Ge₄SeS₃ (P1̄), gold at the germanium position (AuGe), chemically ordered alloy, 2i lattice site, coordination shell of 2 S and 1 Se with mean radius 2.48 Å
functional: r2SCAN+rVV10
nearest-neighbour distance dNN of Au (neighbour: Ge), charge -3: 2.50 Å
displacement of Au from the lattice site in charge state -3: 0.64 Å